Q: What does DFT (r2SCAN) give for Cu1 Fe1 S1 Se1 (Pmm2)?
A: The atomic volume is 19.4 Å3/atom.

Task: estimate the HSEsol result for Cu1 Sc1 Se2 (P3m1).
Answer: atomic volume 20.5 Å3/atom

Task: estimate the DFT (r2SCAN) result for Ir1 Ru3 Sb9 Te3 (R3).
Answer: atomic volume 25.4 Å3/atom

Task: estimate the DFT (r2SCAN) result for Ga1 Li2 Pd1 (F-43m).
Answer: atomic volume 13.8 Å3/atom

Task: estimate the r2SCAN+rVV10 result for Rb12Th6P2Se17 (P1).
Answer: atomic volume 33.9 Å3/atom

Task: estimate the DFT (r2SCAN) result for Ir3 Ru1 Sc4 (Im-3m).
Answer: atomic volume 16.4 Å3/atom

Task: estimate the DFT (r2SCAN) result for Co2 Ga1 La6 (Immm).
Answer: atomic volume 28.2 Å3/atom

Task: estimate the DFT (r2SCAN) result for Co1 Li5 N4 (P4/m).
Answer: atomic volume 7.7 Å3/atom

Task: estimate the r2SCAN+U result for Cu2 O11 Ta3 Ti1 (Cc).
Answer: atomic volume 12.0 Å3/atom

Task: estimate the r2SCAN+rVV10 result for CsSbAs (I-4).
Answer: atomic volume 42.8 Å3/atom

Task: estimate the r2SCAN+U result for MoO2F (I4/m).
Answer: atomic volume 13.6 Å3/atom

Task: estimate the hybrid DFT (HSE06) result for As7 B7 Be1 Te1 (Pmm2).
Answer: atomic volume 14.5 Å3/atom